Relaxed structures from a DFT study of the gas-phase ligand exchange NbHCl4 + BH3 → NbH2Cl3 + BH2Cl

They can include metastable forms and fragments. Learned potentials proposed many of the starting structures.

The reactants' complex (1 B, 4 Cl, 4 H and 1 Nb atoms, singlet), relaxed in ωB97X-D3(BJ):
10
pbc="F F F"
Nb 0.714 0.145 0.305
Cl 2.801 0.565 1.198
Cl 1.517 1.027 -1.646
Cl -0.11 1.541 1.916
Cl 1.097 -2.056 0.797
H -0.917 0.939 -0.554
B -1.292 -0.262 -0.552
H -1.124 -0.582 0.654
H -0.32 -0.836 -1.108
H -2.364 -0.48 -1.01

An intermediate (1 B, 4 Cl, 4 H and 1 Nb atoms, singlet), relaxed in ωB97X-D3(BJ):
10
pbc="F F F"
Nb 0.721 -0.361 0.289
Cl 2.4 0.588 -0.941
Cl -0.521 -0.17 -1.97
Cl 0.476 0.515 2.371
Cl 2.045 -2.072 1.018
H -0.192 -1.771 0.001
B -1.188 0.745 -0.474
H -1.216 -0.204 0.389
H -2.265 1.235 -0.561
H -0.261 1.494 -0.122
